DFT results

Task: estimate the r2SCAN result for Al5Ti3 (Pmmm) (+3% biaxial strain parallel to (001)).
Answer: volume 16.4 Å³/atom